Computed values

Q: What does r2SCAN meta-GGA give for an O atom (bonded to 2 In and 1 Ga at 1.81 to 2.22 Å) in low-density amorphous InGaZnO4 (4.75 g/cm³) (no defects, quench #8) (remark: such values missed their lab check; a learned potential made the glass; the sign means little, as η is near 1)?
A: The nuclear quadrupole coupling constant C_Q of ¹⁷O is -5.33 MHz and the EFG asymmetry parameter η is 0.94.